amorphous gallium zinc oxide with an atomic Ga:Zn ratio of 2:1, Zn atom (bonded to 4 O; 3.86 Å from the defect) at interstitial H (charge -1; as H on metal; nearest metals Ga at 1.5 Å, Ga at 3.3 Å, Zn at 3.3 Å, Ga at 3.3 Å and Ga at 3.4 Å); HSE06 on r2SCAN geometries (remark: such values missed their lab check; a learned potential made the glass; usually not the lowest form at this charge; includes a lasting rearrangement of the glass); C_Q(⁶⁷Zn): -9.4 MHz
amorphous gallium zinc oxide with an atomic Ga:Zn ratio of 1:1, Zn atom (bonded to 4 O; 3.95 Å from the defect) at interstitial H (charge +1; as a hydroxyl; nearest metals Zn at 2.4 Å, Zn at 2.4 Å, Zn at 2.6 Å, Ga at 2.7 Å and Zn at 2.7 Å); HSE06 on r2SCAN geometries (remark: such values missed their lab check; a learned potential made the glass; includes a lasting rearrangement of the glass); C_Q(⁶⁷Zn): 24.8 MHz